At the rev-vdW-DF2 level, an adlayer of Me-amd on Al-terminated θ-CuAl2(001) (1.83 nm² cell, Me-amd: N,N'-dimethylacetamidinate) shows a work function at an adsorbate density of 0.5 nm⁻² of 3.40 eV, an average Bader charge per adsorbate at a coverage of 0.5 nm⁻² of -0.95 e, a work function at an adsorbate density of 1.1 nm⁻² of 2.93 eV, an average Bader charge per adsorbate at a coverage of 1.1 nm⁻² of -0.97 e, a work function at an adsorbate density of 1.6 nm⁻² of 2.56 eV and an average Bader charge per adsorbate at a coverage of 1.6 nm⁻² of -0.98 e.

At the DFT-r2SCAN level, O_i diffusion in cubic TaC (Fm-3m, No. 225) (rate-limiting transition state for 3D diffusion, O with 1 C and 3 Ta neighbors) shows a lower O vibrational frequency ħω normal to the jump path in a rigid host lattice of 81 meV and an energy ħω of the higher of the two O modes transverse to the diffusion path (frozen lattice) of 81 meV.

At the ωB97M-V//r2SCAN+rVV10 level, the reaction Al* + 3 F* + PMe3(g) → Al vacancy + AlF3(PMe3)(g) at a top Al atom (originally bonded to 5 F) on α-AlF3(11-20) (surface area of 1.39 nm² per cell) (remark: not checked against measurements) shows an overall reaction energy, normalized per atom removed of 2.53 eV.

According to ωB97X-D3(BJ), gaseous GeFCl2⁺ (singlet, cation of: dichlorofluorogermyl radical) has a distance between Ge and F of 1.671 Å, a center–ligand internuclear distance R(Ge–Cl) of 2.026 Å, a Cl–Ge–Cl angle of 126 deg and an angle between the Ge–Cl and Ge–F bonds of 117 deg.

At the DFT-PBEsol level, wurtzite-type ZnO with magnesium substituted on 50% of the cation sites ((0001) growth plane, +1% biaxial strain, one quasi-random Zn24Mg24O48 simulation cell, free of domain walls) (remark: not checked against measurements) shows a piezoelectric tensor component e33 of 1.70 C/m², a piezoelectric tensor component e31 of -0.61 C/m², a piezoelectric tensor component e15 of -0.40 C/m² and a substrate-clamped piezoelectric coefficient (e31,f) of -1.72 C/m².

According to LDA on r2SCAN+rVV10 geometries, the (21-30)-plane 180° domain wall of wz-AlP (kinked IDB*, kink spacing 2½ cells, migrating by kink motion, -3% biaxial strain perpendicular to the polar axis) (remark: not checked against measurements) has a wall energy of 290.8 mJ/m² and a domain-wall sideways-motion barrier per unit area (entire wall advancing one step) of 186.7 mJ/m².

According to HSE06 (partly with r2SCAN force constants) + T-matrix and Boltzmann transport, a substitutional Cd impurity in diamond (C) (q = -2, defect density 1×10²⁰ cm⁻³, without phonon-carrier scattering) (remark: the same calculation in r2SCAN missed its lab check on dopants that give free carriers; from a small supercell, whose images affect the defect strongly) has a k_L (T = 300 K, boundary scattering length 20 nm) of 62.8 W/m-K, a k_L (T = 300 K, boundary scattering length 100 nm) of 167 W/m-K and a k_L (T = 300 K, boundary scattering length 1000 nm) of 307 W/m-K.

At the CCSD(T)//PBE0-D3(BJ) level, the gas-phase reaction cod → cyclo[CH2CHCHCH2CHCHCHCH] + H2 (cod: 1,5-cyclooctadiene) (remark: the same calculation in ωB97M-V missed its lab check on main-group barriers) shows an activation enthalpy ΔH‡ at 298 K, one step of 278.7 kJ mol⁻¹.

At the RPBE + transition-state theory with r2SCAN vibrations level, tetragonal Al3Zr (I4/mmm, No. 139) (ZrAl3-type (D0_23), 0.2 at.% Zr-rich) (remark: the same calculation in r2SCAN missed its lab check on diffusion in compounds; a lower path may exist) shows a local Arrhenius slope −k_B ∂ln D/∂(1/T) at 300 °C for net-transport, non-tracer D of Al within the basal plane of 1.98 eV, a log10[D_Al (cm² s⁻¹)] for net mass transport, not tracer diffusion, at 100 °C, ⊥ c of -29.4, a log10[D_Al (cm² s⁻¹)] for net mass transport, not tracer diffusion, at 300 °C, ⊥ c of -20.0 and a log10[D_Al (cm² s⁻¹)] for net mass transport, not tracer diffusion, at 400 °C, ⊥ c of -17.4.

According to rev-vdW-DF2 on r2SCAN+rVV10 geometries, H/h-BN (one atom on a pristine free-standing monolayer) (at the transition state for permeation) (remark: bonds of the sheet break open) has a total magnetic moment of 1 μB.

At the transition-state theory on rev-vdW-DF2//r2SCAN+rVV10 level, the reaction N-H* + SnCl4 → N-SnCl3* + HCl on a-Si3N4 with 4.3 NH2/nm² and 4.3 NH/nm² (1.16 nm² slab cell, gas phase at 10 Pa) (remark: this method missed its lab check on sticking probabilities; its edge-sharing tetrahedra may be unusually reactive; one patch of a glass that a learned potential made; the saddle may be that of another motion; the slab has a lower form) shows a log10(net TOF / s⁻¹) at 150 °C, without competing reactions of 3.9, a log10(net TOF / s⁻¹) at 250 °C, without competing reactions of 4.1, a log10(net TOF / s⁻¹) at 350 °C, without competing reactions of 3.8 and a log10(net TOF / s⁻¹) at 450 °C, without competing reactions of 3.5.

At the DFT-PBEsol level, anatase TiO2 with 2 La for Ti and 2 F for O in 8 formula units (lowest arrangement found, stress-free, space group P-1, the ideal anatase cell's axes a ≤ b, single domain at 0 K and fixed strain) (remark: the same calculation in r2SCAN+rVV10 missed its lab check; the anatase cell is partly reconstructed) shows a b-axis relative permittivity between −1 and +1 MV/cm of 66.5, a b-axis polarization induced by an electric field of 1 MV/cm of 5.80 μC/cm2 and a charged energy density for a b-axis field of 1 MV/cm of 2.81 J/cm³.

At the rev-vdW-DF2//r2SCAN+rVV10 level, the reaction Hf(HCOO)* + F* + HCOOH(g) → Hf(HCOO)2* + HF(g) at a top Hf atom (originally bonded to already come out onto the surface, 6.3 Å from its site, and has 6 F) on fluorinated monoclinic HfO2(-111), with 18.3 F per nm² (in a rebuilt form of the surface, 1.31 nm² cell) (remark: not checked against measurements; the surface has many rebuilt forms, and lower ones may exist; the surface is metastable, as it has a lower form) shows a ΔE_uptake of the ligand of -0.49 eV.

At the r2SCAN with spin–orbit coupling + Boltzmann transport with a constant mean free path level, Pt2Al (Pnma) (r2SCAN structure, axes b < a < c) (remark: the same calculation in r2SCAN missed its lab check; a component's sign depends on the scattering that is assumed) shows an ordinary R_H (B ∥ a, B → 0, 295 K) of 1.34 ×10⁻¹⁰ m³/C, a low-field Hall coefficient R_0 for H ∥ b at T = 295 K of 4.49 ×10⁻¹⁰ m³/C, an ordinary weak-field Hall coefficient at 295 K with the field along the c axis (negative for electron-like carriers) of -0.006 ×10⁻¹⁰ m³/C and an orientation-averaged normal Hall coefficient at 295 K (low field, negative for n-type conduction) of 1.94 ×10⁻¹⁰ m³/C.

According to HSE06 + Boltzmann transport with a constant mean free path, tetragonal Hf2Au (I4/mmm, No. 139) (r²SCAN geometry) (remark: the same calculation in r2SCAN missed its lab check) has an ordinary R_H (B ∥ a, B → 0, 295 K) of 8.23 ×10⁻¹⁰ m³/C, an ordinary weak-field Hall coefficient at 295 K with the field along the c axis (negative for electron-like carriers) of 2.46 ×10⁻¹⁰ m³/C and an orientation-averaged normal Hall coefficient at 295 K (low field, negative for n-type conduction) of 6.31 ×10⁻¹⁰ m³/C.

At the DFT-r2SCAN level, a Zn atom (bonded to 3 O; to 4 O without the defect; 2.62 Å from the defect) at an O vacancy (charge +2; the missing O was bonded to 2 Ga and 2 Zn; nearest metals Ga at 2.5 Å, Zn at 2.6 Å, Zn at 3.0 Å, Ga at 3.1 Å and Zn at 3.1 Å) in amorphous oxide of Ga and Zn in the atomic ratio 1:1 (remark: such values missed their lab check; a learned potential made the glass) shows an electric quadrupole interaction constant C_Q(⁶⁷Zn) of 51.9 MHz and an EFG tensor asymmetry of 0.04.

At the ωB97M-V//ωB97X-D3(BJ) level, the Cl⁻ + TaCl4⁺ ion-pair channel of gas-phase TaCl5 under electron impact (remark: not checked against measurements) shows a minimum energy thermochemically required for the reaction at 0 K of 7.19 eV.

At the r2SCAN+rVV10 level, a vacant O site at the (10-10)-oriented 180° domain wall in w-ZnO (zigzag IDB*, defect charge 0 e, 1 defect/101 Å² of domain wall, wall constrained to stay flat while moving) (remark: not checked against measurements) shows a domain-wall step barrier through the defect, easier direction of 1.421 eV, a harder-direction activation barrier for a domain-wall step across the defect of 1.462 eV, a highest overall energy barrier for domain-wall motion past the defect in the easier direction of 1.596 eV, a highest overall energy barrier for domain-wall motion past the defect in the harder direction of 1.597 eV and a clean-wall barrier for an equal wall area of 1.500 eV.

According to RPBE, a single Co adatom on Co(0001) with 25% of the surface-layer atoms replaced by Zr (remark: not checked against measurements; the added element's arrangement is assumed) has a ΔE_hop, easy direction of 0.976 eV and an activation energy for adatom exchange with a surface atom of 1.216 eV.

According to r2SCAN+rVV10, tetragonal (P4mm) KNbO3(001) sandwiched between short-circuited Au(001) electrodes (17 cation planes thick, ending in NbO2, fcc Au strained to fit the film, abrupt single-domain model, planes counted from the interface that the polarization points away from) (remark: not checked against measurements) has an out-of-plane polar off-centering of cations relative to anions in cation plane 1 of 0.15 Å, an out-of-plane polar off-centering of cations relative to anions in cation plane 2 of 0.04 Å, an out-of-plane polar off-centering of cations relative to anions in cation plane 3 of 0.13 Å, an out-of-plane polar off-centering of cations relative to anions in cation plane 4 of 0.07 Å, an out-of-plane polar off-centering of cations relative to anions in cation plane 5 of 0.13 Å and an out-of-plane polar off-centering of cations relative to anions in cation plane 6 of 0.07 Å.

According to rev-vdW-DF2 on r2SCAN+rVV10 geometries, one V atom on a free-standing InSe monolayer missing one Se atom from its upper face (remark: not checked against measurements; a trap on the path costs more to leave; from below, a trap on the path costs more to leave; leaving the opening costs more) has a through-layer migration barrier for an atom landing on the upper face, relative to its landing site of 0.37 eV and an energy barrier for penetration through the sheet from below, measured from the landing site of 0.30 eV.

At the r2SCAN+rVV10 level, AsH3 on NH-covered TiN(111) (θ = 1 ML NH, next-layer N sites) (non-dissociative adsorption, θ = 1.08 nm⁻²) (remark: an idealized termination) shows a net charge of the adsorbed species by Bader partitioning of 0.00 e and an adsorbate-induced work function change of 0.04 eV.

According to r2SCAN+rVV10, the band of the symmetric C-H stretch of CH2 bonded to C and Zn (one mode per cell) at the reacting site after the step O-H* + ZnEt2 → O-ZnEt* + C2H6 on hydroxylated monoclinic HfO2(-111), with 2.3 terminal OH and 2.3 bridging OH per nm² (1.3 nm² cell) (remark: not checked against measurements; the product may have lower forms) has an infrared intensity I_⊥ (per cell, field perpendicular to the surface plane) of 11 km/mol.

According to ωB97M-V//ωB97X-D3(BJ), the unimolecular decomposition of the free VOF3 cation to O + VF3⁺ (remark: not checked against measurements; unsure, as CCSD(T) disagrees) has a ΔE of dissociation at 0 K of 2.38 eV.

At the LDA + Kubo-Greenwood on PBEsol geometries level, randomly placed B atoms on N sites in Ta2N (P-3m1) (12.1 per 100 lattice sites, or 36% of the N sites, atoms at rest, averaged over directions) (remark: not checked against measurements) shows a residual resistivity ρ_0 of 30.2 μΩ cm and a ratio of residual resistivity ρ_0 to defect content of 2.5 μΩ cm per % of sites.

According to ωB97M-V//r2SCAN+rVV10, the reaction Si2H6(g) + H* → SiH3* + SiH4(g) (exchange with a surface group; the molecule's Si atom gives one of its own H atoms to the leaving group, and takes the surface's) at a surface Si atom on H-covered Si(001)-2×1, with one C atom just under the site (2.36 nm² cell) (remark: not checked against measurements) has an activation energy with respect to the adsorbed reactant of 1.98 eV, an apparent activation energy (TS relative to the separated reactants) of 1.54 eV, an E_a,rev (from adsorbed products) of 1.96 eV and an effective energy barrier including the desorption step (largest climb from any state to any later state) of 1.98 eV.

According to DFT-HSE06, amorphous gallium zinc oxide (5:1 Ga:Zn) with one O replaced by N (on a threefold-coordinated O site with Ga neighbors at 1.85, 1.85 and 1.89 Å in the pristine host) (remark: a learned potential made the glass; not checked against measurements, and a related check on crystals missed; a single hole may be bound too weakly; one site in one model) has an effective correlation energy U_eff of -1.15 eV.

According to DFT-r2SCAN, an H atom (neighbours Zn at 1.64 Å (which has 3 O), Zn at 1.78 Å (4 O); nearest O at 2.50 and 2.72 Å) at an O vacancy holding one H (charge 0; as H on metal; the missing O was bonded to 1 Ga and 2 Zn; nearest metals Ga at 1.8 Å, Zn at 1.9 Å, Zn at 2.1 Å, Zn at 2.8 Å and Zn at 3.8 Å) in underdense amorphous InGaZnO4 of density 5.24 g/cm³ (remark: not checked against measurements; a learned potential made the glass; it may ionize in a larger cell; this form is never the stable one in HSE06) has an isotropic part of the ¹H hyperfine tensor of 104 MHz, a ¹H A-tensor principal value (smallest by absolute value) of 98.0 MHz, a ¹H hyperfine coupling tensor principal component (intermediate in magnitude) of 100 MHz and a ¹H hyperfine interaction along the principal axis of strongest coupling of 115 MHz.

At the r2SCAN+rVV10 level, In-doped layered hexagonal GaN (33.3% of cation sites, layers held flat) (Ga32In16N48 SQS supercell, one configuration, coherent with wurtzite (0001) at +3% biaxial strain) (remark: not checked against measurements) shows an a lattice parameter of 3.394 Å and a lattice parameter c of 4.936 Å.

According to HSE06-D3(BJ)//r2SCAN+rVV10, the reaction Li* + F* + Zn(C2H5)2(g) → Li(C2H5)* + ZnF(C2H5)(g) at a top Li atom (originally bonded to 5 F) on LiF(100) (surface area of 1.18 nm² per cell) (remark: not checked against measurements) has a ΔE_uptake of the ligand of 2.41 eV.

According to r2SCAN ΔSCF on r2SCAN+rVV10 geometries, a Ru atom (in O4Ru; bonded to 4 O, and to Si of the surface) of reacted RuO4 (split into Ru (on Si) and 4 × O (on Si)) on Si(100)-(2×1), with one Cl on each dimer atom (coverage 0.85 per nm²) (remark: its lab check passed, but had no case like this; its calibration, in a metal, may not carry over; other products may be lower; less sure, as electrons probably drifted into a level that the hole pulls down; less sure for a transition metal in a compound) has a Ru 3d5/2 BE (vs. E_vac of the adsorbate-free surface, one-point calibration to experiment) of 284.52 eV.

At the ωB97X-D3(BJ) level, the gas-phase ligand exchange MoH2Cp2 + Al(CH3)3 → MoH(CH3)Cp2 + AlH(CH3)2 shows a Δ_rS(298 K, 1 bar) of -2.2 J/(mol K) and a reaction zero-point energy change ΔE_ZPE of 2.2 kJ mol⁻¹.